First-principles data

DFT-PBE run on SrCaO2 (space group R-3m), at 4 GPa finished: atomic volume = 15.2 Å³/atom
DFT (LDA) run on Al2SeS (space group P3m1), +1.6% biaxial strain in the (0001) plane finished: atomic volume = 22.7 Å³/atom